First-principles data

With r2SCAN+rVV10, we obtain for Ba₅La₃Sb₆ (space group P2₁) a shear modulus of 23 GPa and a tensile modulus of 57 GPa.
With HSE06, we obtain for LuIn₃O₆ (space group Ia3̄) a magnetization M of 0.00 μ_B/atom.
With r2SCAN+rVV10, we obtain for Tl₂Cd₁₃Te₁₆ (space group P4̄m2) a shear modulus of 13 GPa and a tensile modulus of 35 GPa.
Calculations on BaLa₇As₆TeS (space group Pmmm) with r2SCAN+rVV10 yield an atomic volume of 30.3 Å³ per atom.
Calculations on the (010) face of KBa₃SbTe₂ (space group Cc) with r2SCAN+rVV10 yield an E_surf of 0.55 J m⁻².
Calculations on Rb₂Li₂HfTe₄ (space group C222) with r2SCAN+rVV10 yield a bulk modulus B of 16 GPa.
With HSE06, we obtain for Ga₂ZrSe₄ (space group R3m) a volumetric mass density of 5.08 g cm⁻³ and a decomposition energy (negative if stable) of 144 meV/atom.
Calculations on IrAg₅₃Au₆Zn₂₀ (space group R3m) with r²SCAN yield a shear modulus of 27 GPa and a tensile modulus of 75 GPa.
Calculations on Cr₂Pt₂N (space group P6₃/mmc) with PBEsol yield a bulk modulus B of 308 GPa.
With r2SCAN+rVV10, we obtain for Cd10P2O4S9F4 (space group I-4) a ΔHf of -1.40 eV atom⁻¹.
As measured, Sb2O3 (Pccn) has a density of 5.67 g/cm³ (orthorhombic (valentinite), 298 K). As measured, Sb2O3 (phase not stated) has a cohesive energy of 4.14 eV per atom (heats of formation). Calculations on orthorhombic antimony sesquioxide (space group Pccn) with r2SCAN+rVV10 yield a volumetric mass density of 5.92 g cm⁻³, a decomposition energy (negative if stable) of -39 meV/atom and a cohesion energy of 4.24 eV atom⁻¹.
With HSE06, we obtain for Ca4PbO5 (space group I4) a magnetization M of 0.00 μ_B/atom.
With HSEsol, we obtain for Mg11Hg4SiTe16 (space group I-42m) a ΔHf of -0.71 eV atom⁻¹.
With r²SCAN, we obtain for Mg₄HfPd₄ (space group I4/mmm) an atomic volume of 16.9 Å³ per atom.
Calculations on HgBeTe2 (space group P-4m2) with r2SCAN+rVV10 yield a magnetization M of 0.00 μ_B/atom.
Calculations on Lu₇RhGe₄O₂₀ (space group P1) with r²SCAN yield a volumetric mass density of 7.69 g cm⁻³, a decomposition energy (negative if stable) of 57 meV/atom and a cohesion energy of 6.25 eV atom⁻¹.
With r²SCAN, we obtain for Ag₄TiSnS₆ (space group P3) an atomic volume of 20.7 Å³ per atom.
Calculations on Ba₂Pb₄(OH)₂S₅ (space group R3̄m) with vdW-DF3-opt2 yield an atomic volume of 23.3 Å³ per atom.
With r²SCAN, we obtain for TiAs (titanium monoarsenide) (space group Fm3̄m) an atomic volume of 17.4 Å³ per atom.
With r²SCAN, we obtain for CoGaAl₂O₆ (space group Cm) a shear modulus of 102 GPa and a tensile modulus of 261 GPa.
Calculations on CaY₁₅NiIn₁₅O₄₈ (space group P1) with HSE06 yield an atomic volume of 12.7 Å³ per atom.
Calculations on thallium at the lead position in PbUO₄ (lead uranate) (space group Pbcm) with the study of a defect (r2SCAN, against HSE06's band edges) yield a defect formation energy E_f (EF at midgap, most favorable chemical potentials) of 0.39 eV.
Calculations on Tb2Ir3Si (space group P63/mmc) with r²SCAN yield a shear modulus of 84 GPa and a tensile modulus of 219 GPa.
Calculations on Zr₂W₇Cu₃ (space group P4/mmm) with r²SCAN yield a magnetization M of 0.00 μ_B/atom.